DFT results

I4/mmm Sr2TiO4(001) on I-42d CuInS2(110), fit 2
functional: r²SCAN+rVV10 with HSE06 band edges
valence offset (film less substrate): -2.01 eV
conduction offset (film less substrate): 0.340 eV

hexagonal Hf(0001) on a hexagonal BeO(101̄0) substrate, fit 3
functional: r²SCAN+rVV10
remark: this method failed a lab check: work of separation
work of separation: 1.48 J/m²

LiNbO₃(112̄0) with a Rh(111) overlayer
functional: r²SCAN+rVV10 with HSE06 band edges
electron barrier: 1.40 eV

cubic HfO₂(110)/cubic SrZrO₃(110) stack
functional: r²SCAN+rVV10 with HSE06 band edges
valence offset (film less substrate): 0.344 eV
conduction offset (film less substrate): 0.927 eV